DFT (PBE) run on Cu2SrO3 (Cmmm), -1% isotropic strain within the (001) plane finished: longest distance from Cu to its first shell of neighbours = 1.971 Å
DFT (PBEsol) run on SnNiCu2 (Pm), uniaxially strained by -1% along [100] finished: longest distance from Cu to its first shell of neighbours = 2.818 Å, mean transverse strain = 0.356 %
DFT-LDA run on ordered CuIn0.25Ga0.75O2 (C2/m), +0.8% isotropic strain within the (001) plane finished: longest distance from Cu to its first shell of neighbours = 1.825 Å, strain normal to the (001) plane = -0.862 %
DFT (PBEsol) run on AlCu2Ni (P2/m), +3.6% isotropic strain within the (010) plane finished: longest distance from Cu to its first shell of neighbours = 2.688 Å, strain normal to the (010) plane = -3.388 %
r2SCAN meta-GGA run on AlCuTi2 (Cmmm), P = 2 GPa finished: longest distance from Cu to its first shell of neighbours = 2.877 Å, change in volume = -1.516 %
r2SCAN meta-GGA run on Sn2Ni2CuAg3 (Pm), uniaxially strained by +2% along [001] finished: longest distance from Cu to its first shell of neighbours = 2.923 Å, mean transverse strain = -0.739 %
DFT (PBEsol) run on AuCuSn2 (Imm2) finished: longest distance from Cu to its first shell of neighbours = 2.836 Å
DFT (PBEsol) run on Ni2AgCu3 (Pm), +1.2% biaxial strain in the (001) plane finished: longest distance from Cu to its first shell of neighbours = 2.678 Å, strain normal to the (001) plane = -0.916 %